Task: estimate the r²SCAN result for CdCuO4Zn2 (P2/m).
Answer: mean distance between the copper site and the 6 closest atoms 2.237 angstrom

Q: What does r²SCAN give for SrCu2F6 (C2/m)?
A: The mean distance between the copper site and the 6 closest atoms is 2.079 angstrom.